Calculated properties

Crystal	Space group	Case	Theory	Remark	Calculated band gap [eV]	experimental value
tausonite (strontium titanium oxide)	-	+2% (001) biaxial strain, out-of-plane dimension fixed	GW (G0W0@PBE)	-	3.02	unstrained SrTiO3 (Pm-3m): band gap 3.2 eV (298 K)
rock salt titanium mononitride	-	(001) biaxial strain, ε = -1.5%	DFT (LDA)	-	0.00	unstrained TiN (rock-salt (B1), Fm-3m): band gap 0 eV (a metal, no gap)
Sr2Ti2P2OF2	I4/mmm	-	LAK	-	0.00	-
B2 RuTa	Pm3̄m	-	LAK	-	0.00	-
HfSnSe₄	P3̄m1	-	HSE06@PBE	-	0.97	-
NbSTe	P6̄m2	cell parameters taken from TiSTe	DFT-HSE06	-	0.00	-
ZnSe	P63mc	on the lattice of ZnS	r²SCAN+D3(BJ)	-	2.74	unstrained ZnSe (wurtzite, P63mc): band gap 2.8 eV (300 K, direct)
Ba₃ZrTi₂O₉	Pmm2	[100]–[010] shear strain: +1.12%	PW91	doubtful: the cell may not be fully relaxed	2.11	-